First-principles data

LuSbBr₃ (P3̄, No. 147) was studied in r2SCAN+rVV10, where its ΔHf equals -1.63 eV/atom. Within r²SCAN, TlHf₂B₃ (P6̄m2, No. 187) is found to have a ΔHf of -0.76 eV/atom. Sc5Pt26Te10 (I-4) was studied in r²SCAN, where its ΔHf equals -0.72 eV/atom. In₂Ag₂SiS₆ (Cc, No. 9) was studied in r2SCAN+rVV10, where its ΔHf equals -0.64 eV/atom. Ga₂CaSb₂ (R3̄m, No. 166) was studied in r²SCAN, where its ΔHf equals -0.56 eV/atom. Within r²SCAN, HfCeO₂N (Pna2₁, No. 33) is found to have a ΔHf of -3.07 eV/atom. indium(III) oxide (R3̄, No. 148) was studied in HSE06, where its ΔHf equals -1.59 eV/atom. In the lab, In2O3 (bixbyite, Ia-3) shows a formation enthalpy of -926 kJ/mol. Within r2SCAN+U, GaCoLa₂O₆ (R3̄, No. 148) is found to have a ΔHf of -2.80 eV/atom. calcium nitride fluoride (I4₁/amd, No. 141) was studied in HSE06, where its ΔHf equals -2.07 eV/atom. GaErS₃ (Ama2, No. 40) was studied in optB86b-vdW, where its ΔHf equals -1.40 eV/atom. Within r²SCAN, Zn₉Ge₈Ta₂O₃₀ (R3, No. 146) is found to have a ΔHf of -1.93 eV/atom. Al₃CoTi₂ (Pmm2, No. 25) was studied in r²SCAN, where its ΔHf equals -0.48 eV/atom. BeAu₂Pt₃Mg₃ (P6̄2m, No. 189) was studied in r²SCAN, where its ΔHf equals -0.72 eV/atom. Si₃As (P3̄m1, No. 164) was studied in r2SCAN+rVV10, where its ΔHf equals -0.03 eV/atom. TeSO₆ (P2₁, No. 4) was studied in r2SCAN+D4, where its ΔHf equals -1.05 eV/atom. TcCuO₄ (P3̄, No. 147) was studied in r2SCAN+U+rVV10, where its ΔHf equals -1.26 eV/atom. La₂SiO₄Te (Pbcm, No. 57) was studied in r2SCAN+rVV10, where its ΔHf equals -3.29 eV/atom. Mg2GeTe4 (Pnma) was studied in r2SCAN+rVV10, where its ΔHf equals -0.59 eV/atom. Within r²SCAN, zinc tin phosphide (Cm, No. 8) is found to have a ΔHf of -0.26 eV/atom. Measurements on ZnSnP2 (I-42d) find a formation enthalpy of -86.6 kJ/mol. Within r²SCAN, Sc₇GeN₅ (P4mm, No. 99) (treated as non-magnetic) is found to have a ΔHf of -1.63 eV/atom. Within r²SCAN, Al₁₃Ti₅Zr₂ (P4/mmm, No. 123) is found to have a ΔHf of -0.42 eV/atom. Within r2SCAN+rVV10, Bi₅Pt₂ (C2/c, No. 15) is found to have a ΔHf of -0.18 eV/atom. Ga₄TaZr (I4̄m2, No. 119) was studied in r²SCAN, where its ΔHf equals -0.38 eV/atom. Within r²SCAN, TiMn₂N₃ (P4/mmm, No. 123) is found to have a ΔHf of -1.04 eV/atom.